First-principles data

r2SCAN+rVV10 run on bare (0001) face of ruthenium, bis(cyclopentadienyl)cobalt adsorbed on a full inhibitor layer of (dimethylamino)trimethylsilane (bound by SiMe3(NMe2) → SiC5H14N* + ½ H2; 1.9 per nm²), less one molecule per cell,, supercell area of 1.57 nm² finished: shortest carbon–ruthenium distance, from the molecule to the surface = 2.24 Å, vertical position of the precursor's Co atom relative to the topmost non-hydrogen atom of the unperturbed layer, positive above = -0.6 Å, net QTAIM (Bader) charge of the adsorbed species = -0.28 e